First-principles data

PBEsol gives Be2SiCN4 in I212121 (remark: doubtful: the cell and its end members may not have kept one structure) a mixing energy relative to BeCN₂ and BeSiN₂ in the I4̄2d structure of 128.5 meV/atom.